DFT results

GaN (gallium(III) nitride), In–Fe defect pair (In_{Ga}–Fe_{Ga}), charge +1, spin 2, about Cs symmetry, nucleus: Ga with 4 N at 1.93 to 1.96 Å, 3.22 Å from the atom with the most spin, mean of 2 alike
functional: PBEsol on HSE06 geometries
remark: the isotropic part lacks core polarization
A_iso(⁶⁹Ga): 12.6 MHz
dipolar hyperfine coupling T(⁶⁹Ga) (A∥ = A_iso + 2T): 1.80 MHz